DFT results

Calculations on BaCoTeO5 (space group C2/c) with r2SCAN+U yield a barium 5p occupation number per atom of 5.9, a DOS-weighted average of E − E_VBM over occupied Ba 5p states of -10.54 eV, a cobalt 3d occupation number per atom of 7.2, a DOS-weighted average of E − E_VBM over occupied Co 3d states of -2.71 eV, a tellurium 5s occupation number per atom of 0.7 and a DOS-weighted average of E − E_VBM over occupied Te 5s states of -10.22 eV.
With r2SCAN+rVV10, we obtain for CsMnSb (space group P4/nmm) an antimony 5p occupation number per atom of 4.6 and a DOS-weighted average of E − E_VBM over occupied Sb 5p states of -1.81 eV.